Computed values

Q: What does DFT-PBEsol give for polar Pca2₁ Hf$_{0.5}$Zr$_{0.5}$O$_2$ with cation-site fractions of 6.25% Sc and 3.12% W (fully relaxed Zr$_{15}$Hf$_{14}$Sc$_2$WO$_{64}$ supercell, one special quasi-random structure)?
A: The mean static dielectric constant at fixed strain is 25.0, the clamped static relative permittivity along a (long axis) is 21.8, the static dielectric constant along b at fixed strain is 27.5 and the low-frequency dielectric constant along [001], the polar axis, at constant strain is 25.7.

Q: What does r2SCAN+rVV10 give for the polar Pca2₁ phase of ZrO$_2$ with 12.5 cat.% Er and compensating vacancies on 3.12% of O sites (fully relaxed Zr$_{28}$Er$_4$O$_{62}$ supercell, one special quasi-random structure) (remark: a more distorted form of the stress-free polar phase is lower)?
A: The mean static dielectric constant at fixed strain is 25.2, the clamped static relative permittivity along a (long axis) is 20.5, the static dielectric constant along b at fixed strain is 25.0 and the low-frequency dielectric constant along [001], the polar axis, at constant strain is 30.1.

Task: estimate the r2SCAN+rVV10 result for tetragonal (P42/nmc) HfO2 with Ni on 6.25% of the cation sites and compensating vacancies on 3.12% of the O sites (stress-free, one quasi-random Hf30Ni2O62 cell) (remark: this method missed its lab check; the tetragonal cell is distorted, and is tetragonal only on average; functionals disagree widely).
Answer: mean static dielectric constant at fixed strain 30.9, lowest principal clamped static permittivity ε^S 18.9, ε$_2$^S (static, ε$_1$^S ≤ ε$_2$^S ≤ ε$_3$^S, principal values) 30.1 and largest principal low-frequency dielectric constant, clamped (fixed strain) 43.6

Task: estimate the hybrid DFT (HSE06) result for P21/c ZrO$_2$ co-doped with 12.5% Al and 6.25% Ge on the cation sublattice, charge-compensated by vacancies on 3.12% of O sites (fully relaxed Zr$_{26}$Al$_4$Ge$_2$O$_{62}$ supercell, one special quasi-random structure).
Answer: mean static dielectric constant at fixed strain 19.3, lowest principal clamped static permittivity ε^S 16.9, ε$_2$^S (static, ε$_1$^S ≤ ε$_2$^S ≤ ε$_3$^S, principal values) 19.7 and largest principal low-frequency dielectric constant, clamped (fixed strain) 21.3

Task: estimate the DFT-PBEsol result for the anatase phase of TiO$_2$ (epitaxial (001) film at -3% misfit strain, I41/amd symmetry, undistorted anatase axes with a ≤ b, single-domain state at 0 K, strain held fixed) (remark: the same calculation in r2SCAN+rVV10 missed its lab check).
Answer: ⟨ε$_s$⟩ 33.5, static k value in the film thickness direction 28.2, static κ along the a axis 36.2, static dielectric tensor component ε$_{bb}$ 36.2 and total (ionic + electronic) dielectric constant in the c direction 28.2

Task: estimate the DFT (r2SCAN) result for HfO$_2$ in the tetragonal P42/nmc phase (epitaxial constraint: polar phase (011), biaxial strain +3%, orientation chosen by lowest energy for this phase) (remark: the same calculation in r2SCAN+rVV10 missed its lab check; the tetragonal cell is distorted, and is tetragonal only on average).
Answer: mean static dielectric constant at fixed strain 25.9, ε$_⊥$ at constant strain (4-fold axis in-plane) 33.1, lowest principal clamped static permittivity ε^S 18.6, ε$_2$^S (static, ε$_1$^S ≤ ε$_2$^S ≤ ε$_3$^S, principal values) 25.8 and largest principal low-frequency dielectric constant, clamped (fixed strain) 33.1

Q: What does DFT-PBEsol give for perovskite SrTiO3 with 4 Ba for Sr in 8 formula units (one quasi-random cell, (001) film at +1% biaxial strain, space group Ama2, pseudocubic axes a ≤ b, single domain at 0 K and fixed strain) (remark: the same calculation in r2SCAN+rVV10 missed its lab check; for one orientation of the dopants; the cell is polar, so this may be a frozen ferroelectric's response; omits the quantum motion that keeps real SrTiO3 non-polar)?
A: The ⟨ε$_s$⟩ is 144, the static k value in the film thickness direction is 317, the static κ along the a axis is 58.0, the static dielectric tensor component ε$_{bb}$ is 58.0 and the total (ionic + electronic) dielectric constant in the c direction is 317.

Task: estimate the DFT (r2SCAN) result for t-phase HfO$_2$ (P42/nmc) with 6.25% Al (cation-site basis) and 1.56% compensating O vacancies (O-site basis) (epitaxial constraint: polar phase (001), biaxial strain -2%, orientation of lowest energy for this phase, 1 SQS, Hf$_{30}$Al$_2$O$_{63}$) (remark: the same calculation in r2SCAN+rVV10 missed its lab check; the tetragonal cell is distorted, and is tetragonal only on average).
Answer: mean static dielectric constant at fixed strain 26.3, static ε$_r$ normal to the film (constant strain, C$_4$ axis along the film normal) 20.1, lowest principal clamped static permittivity ε^S 19.7, ε$_2$^S (static, ε$_1$^S ≤ ε$_2$^S ≤ ε$_3$^S, principal values) 27.9 and largest principal low-frequency dielectric constant, clamped (fixed strain) 31.2

Q: What does r2SCAN+rVV10 give for P42/nmc tetragonal ZrO$_2$ containing 12.5% cerium on the metal sites (epitaxial constraint: polar phase (001), biaxial strain 0%, orientation of lowest energy for this phase, 1 SQS, Zr$_{28}$Ce$_4$O$_{64}$) (remark: this method missed its lab check)?
A: The mean static dielectric constant at fixed strain is 50.8, the ε$_⊥$ at constant strain (4-fold axis in-plane) is 65.3, the lowest principal clamped static permittivity ε^S is 20.2, the ε$_2$^S (static, ε$_1$^S ≤ ε$_2$^S ≤ ε$_3$^S, principal values) is 64.8 and the largest principal low-frequency dielectric constant, clamped (fixed strain) is 67.5.

Task: estimate the DFT (r2SCAN) result for the polar Pca2₁ phase of Hf$_{0.5}$Zr$_{0.5}$O$_2$ with 6.25 cat.% Sc and compensating vacancies on 1.56% of O sites ((001) layer biaxially strained by -1%, one Hf$_{15}$Zr$_{15}$Sc$_2$O$_{63}$ quasirandom cell, no configurational averaging) (remark: not checked against measurements).
Answer: mean static dielectric constant at fixed strain 22.5, static dielectric constant normal to the film at fixed strain 24.4, average high-frequency dielectric constant ε$_∞$ 4.83, clamped static relative permittivity along a (long axis) 19.6, static dielectric constant along b at fixed strain 23.4 and low-frequency dielectric constant along [001], the polar axis, at constant strain 24.4

Task: estimate the DFT (r2SCAN) result for the polar Pca2₁ phase of Hf$_{0.5}$Zr$_{0.5}$O$_2$ with 3.12 cat.% Ca and compensating vacancies on 1.56% of O sites ((111) layer biaxially strained by 0%, one Zr$_{16}$Hf$_{15}$CaO$_{63}$ quasirandom cell, no configurational averaging) (remark: not checked against measurements).
Answer: mean static dielectric constant at fixed strain 23.8, static dielectric constant normal to the film at fixed strain 24.1, average high-frequency dielectric constant ε$_∞$ 4.81, clamped static relative permittivity along a (long axis) 20.5, static dielectric constant along b at fixed strain 25.3 and low-frequency dielectric constant along [001], the polar axis, at constant strain 25.5

Task: estimate the DFT (r2SCAN) result for polar orthorhombic (Pca21) Hf0.5Zr0.5O2 with uncompensated vacancies on 1.56% of the O sites ((001) film at 0% biaxial strain, one quasi-random Hf16Zr16O63 cell) (remark: not checked against measurements).
Answer: mean static dielectric constant at fixed strain 23.6, static dielectric constant normal to the film at fixed strain 24.6, average high-frequency dielectric constant ε$_∞$ 5.07, clamped static relative permittivity along a (long axis) 20.6, static dielectric constant along b at fixed strain 25.6 and low-frequency dielectric constant along [001], the polar axis, at constant strain 24.6

Q: What does DFT (LDA) give for anatase TiO$_2$ co-doped with 1 Al on Ti and 1 Cl on O sites per 8 formula units (lowest in energy of the arrangements tried, relaxed to σ$_{ij}$ = 0, P1 space group, ideal anatase frame with a ≤ b, one domain, fixed-strain response at 0 K) (remark: the same calculation in r2SCAN+rVV10 missed its lab check; the cell is polar, so this may be a frozen ferroelectric's response)?
A: The ⟨ε$_s$⟩ is 42.7, the static κ along the a axis is 37.9, the static dielectric tensor component ε$_{bb}$ is 62.6 and the total (ionic + electronic) dielectric constant in the c direction is 27.6.

Task: estimate the r2SCAN+rVV10 result for HfO$_2$:Sn (6.25 cat%) in the monoclinic P21/c phase (epitaxial constraint: polar phase (111), biaxial strain -2%, orientation of lowest energy for this phase, 1 SQS, Hf$_{30}$Sn$_2$O$_{64}$) (remark: not checked against measurements; the monoclinic phase is strongly distorted).
Answer: mean static dielectric constant at fixed strain 19.8, clamped static ε$_⊥$, with the long axis at approx. 55° and the twofold axis at approx. 55° to the film normal and the normal within its acute angle 19.0, average high-frequency dielectric constant ε$_∞$ 4.54, lowest principal clamped static permittivity ε^S 14.2, ε$_2$^S (static, ε$_1$^S ≤ ε$_2$^S ≤ ε$_3$^S, principal values) 19.4 and largest principal low-frequency dielectric constant, clamped (fixed strain) 25.8

Q: What does DFT (r2SCAN) give for Hf$_{0.5}$Zr$_{0.5}$O$_2$:Ti (12.5 cat%) in the monoclinic P21/c phase (epitaxial constraint: polar phase (001), biaxial strain +2%, orientation of lowest energy for this phase, 1 SQS, Hf$_{14}$Zr$_{14}$Ti$_4$O$_{64}$) (remark: not checked against measurements)?
A: The mean static dielectric constant at fixed strain is 21.5, the strain-clamped static permittivity along the film normal, with both the long axis and the twofold axis in the plane of the film is 25.2, the average high-frequency dielectric constant ε$_∞$ is 4.91, the lowest principal clamped static permittivity ε^S is 16.9, the ε$_2$^S (static, ε$_1$^S ≤ ε$_2$^S ≤ ε$_3$^S, principal values) is 22.1 and the largest principal low-frequency dielectric constant, clamped (fixed strain) is 25.5.

Task: estimate the DFT (LDA) result for tetragonal (P42/nmc) HfO2 with Nd on 6.25% of the cation sites and compensating vacancies on 1.56% of the O sites (clamped to the polar phase's (111) plane at -2% biaxial strain, in its own lowest orientation, one quasi-random Hf30Nd2O63 cell) (remark: the same calculation in r2SCAN+rVV10 missed its lab check; the tetragonal cell is distorted, and is tetragonal only on average; linear only in small fields).
Answer: mean static dielectric constant at fixed strain 30.5, out-of-plane static permittivity at fixed strain, fourfold axis about 55° from the film normal 36.8, lowest principal clamped static permittivity ε^S 25.3, ε$_2$^S (static, ε$_1$^S ≤ ε$_2$^S ≤ ε$_3$^S, principal values) 26.4 and largest principal low-frequency dielectric constant, clamped (fixed strain) 39.8